Calculated properties

According to HSE06@PBE, tetragonal Pb2WTeO8 (I-4) (lattice fixed to that of Ba2WTeO8) has a calculated electronic band gap of 4.04 eV. At the PET-OMat-S (machine-learned potential) level, monoclinic Nb2ZrPdSi4 (niobium zirconium palladium silicide) (Pm) shows a Voigt–Reuss–Hill shear modulus of 52.65 GPa, a Hill Young's modulus E_H of 139.5 GPa, a ν_H of 0.325, a v_L (polycrystal) of 5.646 km s⁻¹, a polycrystalline transverse sound velocity of 2.874 km s⁻¹ and a Debye temperature from elastic wave velocities of 379.4 K. According to GGA-PBE, trigonal Co2NiSi6 (cobalt nickel silicide) (P-3m1) (-1.2% uniaxial deformation along [0001]) has a mean transverse normal strain of 0.313 %. According to GGA-PBEsol, In2AsSb (P-4m2) (remark: doubtful) has a Voigt–Reuss–Hill shear modulus of 20.81 GPa, a Hill Young's modulus E_H of 54.57 GPa, a stiffness matrix element C11 of 77.89 GPa, a stiffness matrix element C12 of 29.08 GPa, a stiffness matrix element C13 of 37.91 GPa and a stiffness matrix element C33 of 68.05 GPa. According to DFT-LDA, InGa3Se2S2 (P3m1) (+3% biaxial strain in the (0001) plane) has a strain energy of 14.55 meV per atom and a mean biaxial stress (tension positive) of 3.179 GPa. At the GGA-PBE level, cubic perovskite cesium cadmium fluoride (Pm-3m) shows a lowest ω_opt(Γ) (< 0 if imaginary) of 74.61 cm⁻¹ and a mean electronic dielectric constant ε_∞ of 2.592. At the PET-OMat-S (machine-learned potential) level, hexagonal Pd4InBi intermetallic (P-6m2) shows a Voigt–Reuss–Hill shear modulus of 18.26 GPa, a Hill Young's modulus E_H of 52.08 GPa, a stiffness matrix element C11 of 163.6 GPa, a stiffness matrix element C12 of 126.8 GPa, a stiffness matrix element C13 of 71.10 GPa and a stiffness matrix element C33 of 191.8 GPa. According to PET-MAD-S 1.6 (machine-learned potential), tetragonal tin monophosphide (SnP) (I4mm) ((001) biaxial strain, ε = -2%) has a lowest ω_opt(Γ) (< 0 if imaginary) of 233.3 cm⁻¹.